We ran HSEsol on a (110)-oriented tetragonal Cr1 W2 surface in I4/mmm (10.8 Å film) and found that its workfunction is 5.02 eV.

When the (110) surface of Ti3MoNi2 in P4/mmm (4.4 Å film) is calculated with GGA-PBEsol, the workfunction is 4.26 eV.

When a (11-20)-oriented trigonal C1 N3 Nb2 Ta2 surface in P-3m1 (7.7 Å film) is calculated with GGA-PBEsol, the workfunction is 4.12 eV.

When the (10-10) surface of FeCo4Pt in P6/mmm (3.5 Å film) is calculated with HSE06 hybrid DFT (remark: doubtful: the cells may be in different spin or electronic states, so their differences needn't come from the stated change), the workfunction is 3.78 eV.

When a (0001) film of TiZn3 (about 8 Å thick, with Cd for the outermost Zn) is calculated with GGA-PBEsol, the workfunction is 4.21 eV.

We ran HSE06 hybrid DFT on a (110)-oriented tetragonal Fe2 Pd1 Pt1 surface in P4/mmm (3.8 Å film) (remark: doubtful: the run may have ended in a false, metastable or unconverged electronic or spin state) and found that its workfunction is 4.67 eV.

When a (11-20)-oriented rhombohedral Au6 Ge1 Sr1 surface in R-3m (10.3 Å film) is calculated with HSE06 hybrid DFT, the workfunction is 4.56 eV.

We ran HSE06 hybrid DFT on the W_{Nb} defect in a sheet of triniobium octabromide (Nb₃Br₈) (1 in 9) and found that its workfunction is 4.49 eV.